Simulation summary

Task: estimate the hybrid DFT (HSE06) result for TaRuNiCu (#119) (remark: doubtful: it includes the strain energy of another functional's geometry).
Answer: formation energy per atom -0.19 eV atom⁻¹